* (100)-oriented orthorhombic AgSbS surface in Pnma, 18.5 Å thick film: LDA calculated bandgap 0.20 eV
* (112̄0)-oriented trigonal AlNbCN surface in P3m1, 4.8 Å thick film: r2SCAN surface energy σ 1.70 J/m^2
* trigonal Sr₃TiAl₂O₉ in P3̄m1, In substitutional on Al, 1 in every 6 substituted: r2SCAN near-Fermi-level density of states (DOS, window half-width ≈ 0.4 eV) 0.592 states/eV per atom
* monoclinic IrNiSe₄ in C2/m, Te substitutional on Se (next to 2 Ir and 1 Ni), 1 in every 24 substituted: r2SCAN+rVV10 (remark: doubtful: it includes the strain energy of another functional's geometry) substitution energy E_sub 0.25 eV
* monoclinic BaSrHfZrO₆ in P2₁, Rb substitutional on Ba, 1 in every 4 substituted: HSE06 calculated largest eigenvalue gap in the neighborhood of the Fermi level 5.244 eV, calculated ε(lowest unoccupied) − ε(highest occupied) 0.000 eV
* HfSb2 in I4/mcm, Ta substituting for Hf, 1 in 8: PBEsol substitution energy E_sub 1.10 eV
* Rb2HgO2 in I4/mmm, (110) surface, 11.6 Å film: HLE17 E_vac − E_CBM 2.10 eV
* hexagonal Sc₈Te in P6̄2m, neutral vacancy on the Sc sublattice (13-fold site), calculated in a cell of 27 atoms: r2SCAN near-Fermi-level density of states (DOS, window half-width ≈ 0.4 eV) 1.149 states/eV per atom
* Zr2Ta2AlC3 in P3m1, neutral Ta-on-Zr antisite (site 2 of 4), 48-atom cell, from the pure elements: PET-OMAD-S (machine-learned potential) formation energy E_f 0.26 eV
* BeSiAs2 in Pmn21: SOGGA11 cell volume per atom 18.9 Å3/atom
* (112̄0)-oriented rhombohedral ordered Hf₀.₅Zr₀.₅Cu₃ surface in R3̄, 11.1 Å thick film: HSE06 vacuum work function 4.62 eV
* TiSnS3Se in Pm: HISS (remark: doubtful: the step to a band edge, which was taken from another method's bands, may not hold here) calculated bandgap 1.31 eV
* (010)-oriented orthorhombic AgInSe₂ surface in Pna2₁, 4.3 Å thick film: MACE-MPA-0 (machine-learned potential) surface energy σ 0.26 J/m^2
* monoclinic RbCrCl₃ in C2/c, Bi substitutional on Cr (site 2 of 2), 1 in every 8 substituted: LDA (remark: not the ground state; doubtful: the result may have an error that comes from the set-up or the analysis) calculated largest eigenvalue gap in the neighborhood of the Fermi level 0.446 eV
* BaAgSF in P4/nmm, (100) surface, 16.8 Å film: BEEF-vdW E_vac − E_CBM 2.83 eV
* hexagonal InAl₂C in P6₃/mmc, Pb substitutional on In, 1 in every 8 substituted: r2SCAN substitution energy E_sub 0.44 eV
* (010)-oriented monoclinic B₄P₂AsSb surface in Cm, 5.0 Å thick film: r2SCAN (remark: doubtful: the cell isn't fully relaxed) E_vac − E_CBM 5.35 eV
* Ag3SiTe4 in I-42m, (100) surface, 6.2 Å film: HSE06 (remark: doubtful: it includes the strain energy of another functional's geometry) surface energy σ 0.26 J/m^2
* orthorhombic Pd₆Cu₅Ge in Immm, neutral Pd antisite on the Cu site (next to 6 Cu and 8 Pd), calculated in a cell of 24 atoms: PBEsol near-Fermi-level density of states (DOS, window half-width ≈ 0.4 eV) 0.349 states/eV per atom
* Mg4As7P in P1: MACE-MPA-0 (machine-learned potential) bulk modulus 53 GPa
* trigonal Hf₃TiS₄Se₄ in P3̄m1, Br substitutional on S (site 2 of 2), 1 in every 12 substituted: rVV10 substitution energy E_sub 0.28 eV
* A15 V₃Al, As substitutional on Al, 1 in every 8 substituted: PBEsol+DMFT largest long-lived d-shell local moment in the paramagnetic state 0.477 μ_B, max. instantaneous d moment 1.941 μ_B
* hexagonal Sc₃RuCo₂Sn₃ in P6̄2m: vdW-DF2 near-Fermi-level density of states (DOS, window half-width ≈ 0.2 eV) 0.688 states/eV per atom, spin polarization near the Fermi level -5.32 %
* Y2Zn4GaAl3 in P-4m2, Sn substituting for Ga, 1 in 4: MACE-MPA-0 (machine-learned potential) substitution energy E_sub 0.49 eV